Calculated properties

Calculations on gold iridium sulfide (AuIrS2) in R-3m, #166 with r²SCAN yield an electron effective mass of 0.38 m_e. Calculations on ordered PbSi0.5Ge1.5 in Cm, #8 (under 6 GPa pressure) with HSE yield a N(E) within ~0.2 eV of EF of 0.014 states/eV per atom. Calculations on BaPdAu2 in R-3m with GGA-PBEsol yield a cell volume per atom of 25 Å³ per atom. Calculations on CdYZn4 intermetallic in P6/mmm, #191 with AM05 yield a cell volume per atom of 18 Å³ per atom. With rMS-RPBEl, we obtain for rhodium gallium sulfide (RhGaS) in Pmn2_1, #31 (under uniaxial strain of -1% in the [010] direction) a cell volume per atom of 16 Å³ per atom. Calculations on BiPO2F6 in P-1, #2 (at the lattice parameters of SbPO2F6) with SevenNet-l3i5+D3(BJ) (machine-learned potential) (remark: without LO-TO splitting) yield a highest Γ-point phonon frequency of 1114 cm-1. With r²SCAN, we obtain for MnRu2Al in R-3m a N(E) within ~0.4 eV of EF of 0.505 states/eV per atom, a highest zone-center phonon frequency of the computed cell of 345.5 cm-1 and a maximum local spin moment of 3.029 μB. With rVV10, we obtain for GaIn3As3Sb in Cm, #8 (remark: doubtful: it includes the strain energy of another functional's geometry) a formation energy per atom of -0.1 eV per atom. Calculations on Ru4Sr2Ge2AsP in Amm2, #38 (biaxial ε∥ = +1%, (100) plane) with MACE-MPA-0 (machine-learned potential) yield a strain-induced change in total energy of 1.895 meV atom⁻¹ and an average in-plane stress (σxx + σyy)/2 (tensile > 0) of 1.528 GPa. Calculations on tungsten telluride in P-6m2, #187 with r2SCAN+rVV10 yield a formation energy per atom of -0.1 eV per atom. Measurements on WTe2 (Pmn21) find a formation enthalpy of -38 kJ/mol, or -0.131 eV/atom (single crystal, 298.15 K, fluorine combustion calorimetry). Calculations on yttrium tantalum germanide (YTaGe) in P4/nmm, #129 with WC (remark: doubtful: it includes the strain energy of another functional's geometry) yield a formation energy per atom of -0.6 eV per atom. With r2SCAN+D3(BJ), we obtain for germyl chloride in Cmc2_1, #36 (under 6 GPa pressure) a calculated smallest direct gap of 5.104 eV. Calculations on chalcopyrite cadmium silicon arsenide (biaxial ε∥ = +1%, (100) plane) with PET-MAD-S 1.6 (machine-learned potential) (remark: without LO-TO splitting) yield a highest Γ-point phonon frequency of 377 cm-1. Calculations on CdAl2O4 in P-42m with HSEsol yield a calculated band-gap energy of 4.0 eV. With SevenNet-l3i5 (machine-learned potential), we obtain for Cu2CaSiS4 in I-42m, #121 (under uniaxial strain of +0.8% in the [100] direction) a lowest zone-centre optic mode frequency (negative when imaginary) of 49.73 cm-1. With PET-OMAD-S (machine-learned potential), we obtain for cesium telluride (Cs2Te5) in C2/m, #12 a cell volume per atom of 40 Å³ per atom.